DFT results

According to r2SCAN, non-crystalline TaN (without spin, neighbours within 0.45 Å of the summed covalent radii) (remark: a learned potential made the glass) has a N_N-Ta (mean number of Ta around N) of 4.90, a N_Ta-N (mean number of N around Ta) of 4.90 and an average Ta-Ta CN of 10.20. According to r2SCAN, non-crystalline Ta4N5 (without spin, neighbours within 0.45 Å of the summed covalent radii) (remark: a learned potential made the glass) has a N_N-Ta (mean number of Ta around N) of 4.38, a N_Ta-N (mean number of N around Ta) of 5.47 and an average Ta-Ta CN of 9.60.